- AgCuF6 (space group R-3), Au on the Cu site (AuCu), 1/4 substitution: r²SCAN+rVV10 total spin magnetic moment of the cell 2 μB, highest spin moment of any atom 1.048 μB
- sodium aurate (space group Cmcm), Mg on the Au site (MgAu), 1/8 substitution: HLE16 total spin magnetic moment of the cell 1.003 μB, highest spin moment of any atom 0.151 μB
- BaSrTiS4 (space group P21/m), Bi on the Sr site (BiSr), 1/4 substitution: DFT-PBEsol total spin magnetic moment of the cell 0.998 μB, highest spin moment of any atom 0.327 μB
- Ag2WSe4, Nb on the W site (NbW) in a sheet, 1/4 substitution: BEEF-vdW (remark: doubtful) total spin magnetic moment of the cell 0.500 μB, highest spin moment of any atom 0.052 μB
- magnesium boron nitride (space group P4/mmm), Pt on the B site (PtB), 1/8 substitution: DFT-PBEsol total spin magnetic moment of the cell 3 μB, highest spin moment of any atom 0.513 μB
- ZnBi2MnO6 (space group R3), neutral O self-interstitial (O(i)), supercell of 30 atoms: DFT-r2SCAN total spin magnetic moment of the cell 9 μB, highest spin moment of any atom 2.583 μB
- ordered W0.5Mo0.5STe (space group R3m), Bi on the S site (BiS) (next to 3 Mo), 1/8 substitution: DFT-PBEsol (remark: doubtful: the moment doesn't fit the electron count, so bands are partly filled on this k-mesh) total spin magnetic moment of the cell 0.551 μB, highest spin moment of any atom 0.122 μB
- wolframite-type MgWO4 (space group P2/c), Ti substituting for W, 1 in 8: r²SCAN+D3(BJ) total spin magnetic moment of the cell 2 μB, highest spin moment of any atom 0.788 μB